At the DFT (LDA) level, polar orthorhombic (Pca21) HfO2 with Al on 12.5% of the cation sites and Nb on 12.5% of the cation sites (stress-free, one quasi-random Hf24Al4Nb4O64 cell) shows a mean static permittivity (at fixed strain) of 23.5, a static permittivity along the long axis a (at fixed strain) of 19.5, a static permittivity along b (at fixed strain) of 25.9 and a static permittivity along the polar axis c (at fixed strain) of 25.1.

According to DFT (LDA), a superlattice of alternating (001) layers of perovskite SrTiO3 and SrSnO3 (1 and 1 cation planes in turn, stress-free, space group P1, pseudocubic axes a ≤ b, single domain at 0 K and fixed strain) (remark: the same calculation in r2SCAN+rVV10 missed its lab check; a very soft mode makes the permittivity uncertain normal to the layers; functionals disagree on how polar it is; the cell is polar, so this may be a frozen ferroelectric's response; its symmetry isn't settled; omits the quantum motion that keeps real SrTiO3 non-polar) has a mean static permittivity of 428, a static permittivity normal to the layers of 31.9, a static permittivity along a of 312, a static permittivity along b of 940 and a static permittivity along c of 31.6.

At the DFT-PBEsol level, tetragonal (P42/nmc) ZrO2 with Lu on 6.25% of the cation sites and Nb on 6.25% of the cation sites (stress-free, one quasi-random Zr28Lu2Nb2O64 cell) (remark: the same calculation in r2SCAN+rVV10 missed its lab check) shows a mean static permittivity (at fixed strain) of 48.4, a lowest principal static permittivity (at fixed strain) of 21.4, a middle principal static permittivity (at fixed strain) of 57.1 and a highest principal static permittivity (at fixed strain) of 66.8.

According to r²SCAN+rVV10 with PBEsol's Born charges and ε∞, the perovskite compound SrTiO3 ((110) film at +3% biaxial strain, space group Cc, pseudocubic axes a ≤ b, single domain at 0 K and fixed strain) (remark: this method missed its lab check; the cell is polar, so this may be a frozen ferroelectric's response; omits the quantum motion that keeps real SrTiO3 non-polar) has a mean static permittivity of 82.7, a static permittivity normal to the film of 79.6, a static permittivity along a of 94.4, a static permittivity along b of 94.4 and a static permittivity along c of 59.5.

According to DFT-r2SCAN, polar orthorhombic (Pca21) HfO2 with Gd on 6.25% of the cation sites and Ta on 6.25% of the cation sites (stress-free, one quasi-random Hf28Gd2Ta2O64 cell) has a mean static permittivity (at fixed strain) of 22.7, a static permittivity along the long axis a (at fixed strain) of 19.9, a static permittivity along b (at fixed strain) of 25.0 and a static permittivity along the polar axis c (at fixed strain) of 23.0.

According to DFT-PBEsol, monoclinic (P21/c) HfO2 with Ti on 12.5% of the cation sites (clamped to the polar phase's (111) plane at 0% biaxial strain, in its own lowest orientation, one quasi-random Hf28Ti4O64 cell) (remark: not checked against measurements) has a mean static permittivity (at fixed strain) of 29.5, a static permittivity normal to the film (at fixed strain, with its long axis at about 55° to the film's normal, its twofold axis at about 55° to the film's normal and the normal within its acute angle) of 26.2, a mean optical permittivity of 5.20, a lowest principal static permittivity (at fixed strain) of 17.8, a middle principal static permittivity (at fixed strain) of 28.8 and a highest principal static permittivity (at fixed strain) of 41.9.

At the DFT (LDA) level, tetragonal (P42/nmc) Hf0.5Zr0.5O2 with Co on 6.25% of the cation sites and compensating vacancies on 3.12% of the O sites (stress-free, one quasi-random Hf15Zr15Co2O62 cell) (remark: the same calculation in r2SCAN+rVV10 missed its lab check; the gap is narrow, which makes responses unsure) shows a mean static permittivity (at fixed strain) of 36.9, a lowest principal static permittivity (at fixed strain) of 21.7, a middle principal static permittivity (at fixed strain) of 39.2 and a highest principal static permittivity (at fixed strain) of 49.6.

According to DFT-HSE06, polar orthorhombic (Pca21) ZrO2 with La on 3.12% of the cation sites and Ta on 3.12% of the cation sites (stress-free, one quasi-random Zr30LaTaO64 cell) has a mean static permittivity (at fixed strain) of 25.8, a static permittivity along the long axis a (at fixed strain) of 21.6, a static permittivity along b (at fixed strain) of 28.1 and a static permittivity along the polar axis c (at fixed strain) of 27.8.

At the DFT (LDA) level, tetragonal (P42/nmc) Hf0.5Zr0.5O2 with Ca on 3.12% of the cation sites and compensating vacancies on 1.56% of the O sites (clamped to the polar phase's (001) plane at -2% biaxial strain, in its own lowest orientation, one quasi-random Zr16Hf15CaO63 cell) (remark: the same calculation in r2SCAN+rVV10 missed its lab check) shows a mean static permittivity (at fixed strain) of 41.8, a static permittivity normal to the film (at fixed strain, with its fourfold axis along the film's normal) of 20.3, a lowest principal static permittivity (at fixed strain) of 20.2, a middle principal static permittivity (at fixed strain) of 45.1 and a highest principal static permittivity (at fixed strain) of 60.0.

According to DFT-r2SCAN, monoclinic (P21/c) HfO2 (clamped to the polar phase's (111) plane at 0% biaxial strain, in its own lowest orientation) (remark: not checked against measurements; the monoclinic phase is strongly distorted) has a mean static permittivity (at fixed strain) of 25.4, a static permittivity normal to the film (at fixed strain, with its long axis at about 55° to the film's normal, its twofold axis at about 55° to the film's normal and the normal within its acute angle) of 20.7, a mean optical permittivity of 4.53, a lowest principal static permittivity (at fixed strain) of 15.3, a middle principal static permittivity (at fixed strain) of 23.2 and a highest principal static permittivity (at fixed strain) of 37.8.

According to DFT-r2SCAN, Pca2₁ Hf0.5Zr0.5O2 with 6.25% La on cation sites, compensated by vacancies on 1.56% of O sites ((111)-oriented film at +3% biaxial strain, single Hf15Zr15La2O63 special quasirandom structure) (remark: not checked against measurements; the polar phase is strongly distorted) has a mean static permittivity (at fixed strain) of 31.8, a static permittivity normal to the film (at fixed strain) of 33.2, a mean optical permittivity of 4.76, a static permittivity along the long axis a (at fixed strain) of 22.4, a static permittivity along b (at fixed strain) of 31.3 and a static permittivity along the polar axis c (at fixed strain) of 41.6.

According to DFT-PBEsol, tetragonal (P42/nmc) HfO2 with Zr on 25% of the cation sites, the dopants occupying adjacent cation planes in turn, normal to the b axis of the polar phase (Hf24Zr8O64 supercell, zero stress) (remark: the same calculation in r2SCAN+rVV10 missed its lab check; functionals disagree widely) has a mean static permittivity (at fixed strain) of 73.2, a lowest principal static permittivity (at fixed strain) of 18.4, a middle principal static permittivity (at fixed strain) of 97.9 and a highest principal static permittivity (at fixed strain) of 103.1.

According to DFT-r2SCAN, polar orthorhombic (Pca21) ZrO2 with In on 3.12% of the cation sites and Ta on 3.12% of the cation sites (stress-free, one quasi-random Zr30InTaO64 cell) has a mean static permittivity (at fixed strain) of 25.9, a static permittivity along the long axis a (at fixed strain) of 21.9, a static permittivity along b (at fixed strain) of 28.2 and a static permittivity along the polar axis c (at fixed strain) of 27.7.

According to DFT (LDA), P21/c monoclinic Hf0.5Zr0.5O2 with 12.5% Al and 6.25% Ti cation-site substitution and 3.12% compensating O-site vacancies (σ = 0, single SQS configuration, Hf13Zr13Al4Ti2O62) has a mean static permittivity (at fixed strain) of 18.3, a lowest principal static permittivity (at fixed strain) of 15.8, a middle principal static permittivity (at fixed strain) of 18.7 and a highest principal static permittivity (at fixed strain) of 20.3.

At the DFT-PBEsol level, monoclinic (P21/c) ZrO2 with La on 12.5% of the cation sites and F on 6.25% of the anion sites (stress-free, one quasi-random Zr28La4O60F4 cell) shows a mean static permittivity (at fixed strain) of 21.5, a lowest principal static permittivity (at fixed strain) of 19.4, a middle principal static permittivity (at fixed strain) of 21.2 and a highest principal static permittivity (at fixed strain) of 23.8.

According to r²SCAN+rVV10, ZrO2:Ti (6.25 cat%) in the monoclinic P21/c phase (in-plane lattice fixed to the polar phase's (111) plane at +1% biaxial strain, most stable orientation of this phase, one Zr30Ti2O64 special quasirandom structure) (remark: not checked against measurements) has a mean static permittivity (at fixed strain) of 22.9, a static permittivity normal to the film (at fixed strain, with its long axis at about 55° to the film's normal, its twofold axis at about 55° to the film's normal and the normal within its obtuse angle) of 24.5, a mean optical permittivity of 5.18, a lowest principal static permittivity (at fixed strain) of 19.4, a middle principal static permittivity (at fixed strain) of 23.9 and a highest principal static permittivity (at fixed strain) of 25.3.

At the r²SCAN+rVV10 level, Pca2₁ HfO2 with 6.25% Cd on cation sites, compensated by vacancies on 3.12% of O sites (σ = 0, single SQS configuration, Hf30Cd2O62) shows a mean static permittivity (at fixed strain) of 20.5, a static permittivity along the long axis a (at fixed strain) of 18.7, a static permittivity along b (at fixed strain) of 21.3 and a static permittivity along the polar axis c (at fixed strain) of 21.4.

At the DFT-r2SCAN level, monoclinic (P21/c) HfO2 with Ce on 6.25% of the cation sites (clamped to the polar phase's (111) plane at +1% biaxial strain, in its own lowest orientation, one quasi-random Hf30Ce2O64 cell) (remark: not checked against measurements; the monoclinic phase is strongly distorted) shows a mean static permittivity (at fixed strain) of 32.0, a static permittivity normal to the film (at fixed strain, with its long axis at about 55° to the film's normal, its twofold axis at about 55° to the film's normal and the normal within its acute angle) of 23.1, a mean optical permittivity of 4.66, a lowest principal static permittivity (at fixed strain) of 17.4, a middle principal static permittivity (at fixed strain) of 26.0 and a highest principal static permittivity (at fixed strain) of 52.6.

According to DFT (LDA), monoclinic (P21/c) Hf0.5Zr0.5O2 with Pb on 3.12% of the cation sites and compensating vacancies on 1.56% of the O sites (stress-free, one quasi-random Zr16Hf15PbO63 cell) has a mean static permittivity (at fixed strain) of 19.1, a lowest principal static permittivity (at fixed strain) of 15.7, a middle principal static permittivity (at fixed strain) of 20.0 and a highest principal static permittivity (at fixed strain) of 21.5.

At the DFT-r2SCAN level, P21/c-phase ZrO2 with an uncompensated oxygen-vacancy concentration of 4.69% of oxygen sites (Zr32O61 supercell, zero stress) (remark: not checked against measurements) shows a mean static permittivity (at fixed strain) of 20.4, a mean optical permittivity of 5.73, a lowest principal static permittivity (at fixed strain) of 16.6, a middle principal static permittivity (at fixed strain) of 21.4 and a highest principal static permittivity (at fixed strain) of 23.2.

At the DFT-HSE06 level, charge-compensated In-doped tetragonal Hf0.5Zr0.5O2 (P42/nmc) with In on 12.5% of cation sites and vacancies on 3.12% of O sites (σ = 0, single SQS configuration, Hf14Zr14In4O62) (remark: the same calculation in r2SCAN+rVV10 missed its lab check; the tetragonal cell is distorted, and is tetragonal only on average; the cell is held, and may deform if free; linear only in small fields; functionals disagree widely) shows a mean static permittivity (at fixed strain) of 29.9, a lowest principal static permittivity (at fixed strain) of 21.1, a middle principal static permittivity (at fixed strain) of 31.1 and a highest principal static permittivity (at fixed strain) of 37.3.

At the DFT-PBEsol level, La-doped m-ZrO2 (P21/c), 12.5 cat% La, with 3.12% compensating O vacancies (in-plane lattice fixed to the polar phase's (001) plane at 0% biaxial strain, most stable orientation of this phase, one Zr28La4O62 special quasirandom structure) (remark: not checked against measurements) shows a mean static permittivity (at fixed strain) of 21.5, a static permittivity normal to the film (at fixed strain, with its long axis along the film's normal and its twofold axis in the film's plane) of 18.7, a mean optical permittivity of 5.20, a lowest principal static permittivity (at fixed strain) of 18.6, a middle principal static permittivity (at fixed strain) of 22.2 and a highest principal static permittivity (at fixed strain) of 23.6.

At the r²SCAN+rVV10 level, ferroelectric orthorhombic (Pca2_1) HfO2 with 6.25% uncompensated oxygen vacancies (per O site) (Hf32O60 supercell, zero stress) (remark: not checked against measurements) shows a mean static permittivity (at fixed strain) of 21.8, a mean optical permittivity of 5.72, a static permittivity along the long axis a (at fixed strain) of 20.3, a static permittivity along b (at fixed strain) of 23.4 and a static permittivity along the polar axis c (at fixed strain) of 21.8.

At the DFT-PBEsol level, TiO2 anatase ((101) layer, 0% equibiaxial strain, I41/amd monodomain, undistorted anatase axes, constant-strain conditions at 0 K) (remark: the same calculation in r2SCAN+rVV10 missed its lab check) shows a mean static permittivity of 51.9, a static permittivity normal to the film of 58.7, a static permittivity along a of 63.1, a static permittivity along b of 63.0 and a static permittivity along c of 29.6.